Simulation summary

VMo₃Ge₅Si₃ in Pm, point defect Sb(Ge) (site 1 of 5), 1 in 10 / HSE06 / mean density of states in a window of roughly ±0.4 eV centred on E_F: 0.155 states/eV per atom
La2Rh3PtP4 in C222 / HSE06 / mean density of states in a window of roughly ±0.4 eV centred on E_F: 0.377 states/eV per atom
Ti₂Ru₃Sb₂ in R3m / SevenNet-0 (machine-learned potential) / lowest ω_opt(Γ) (< 0 if imaginary): 60.44 cm-1
Ti₄Ir₃ in P6₃/m, (0001) surface plane, 11.0 Å film / r2SCAN+SOC / mean density of states in a window of roughly ±0.2 eV centred on E_F: 0.911 states/eV per atom
U2Pt2In in P42/mnm, (100) surface, 11.1 Å film / PBEsol (remark: doubtful: the cells may differ in a second way, such as a distortion that only some of them made, so their differences needn't come from the stated change) / WF: 3.3 eV
terbium diboride in P6/mmm, (101̄1) surface plane, 9.0 Å film / PBEsol / total magnetic moment per atom: 2.0 μB/atom
MnPt₁₄Pd in P4/mmm, point defect V(Pt)× (site 4 of 5), 32-atom cell / r2SCAN / mean density of states in a window of roughly ±0.4 eV centred on E_F: 1.229 states/eV per atom / degree of spin polarisation around E_F: 6.28 % / maximum spin magnetic moment on a single atom: 4.171 Bohr magnetons
Cd4MgZn3S2Te6 in Cm / r2SCAN / crystal density: 5.209 g/cm3 / average nearest-neighbour interatomic distance: 2.637 Å / a-axis lattice constant: 29.88 Å / b lattice parameter: 4.371 Å / lattice parameter c: 7.566 Å / conventional unit cell angle β: 104.6 deg